DFT results

CdI2-type SiS2 (space group P-3m1) was studied in PET-MAD-S 1.6 (machine-learned potential) (remark: doubtful: it includes the strain energy of another functional's geometry), where its energy difference ΔE with respect to the Ibam phase equals 133.1 meV per atom.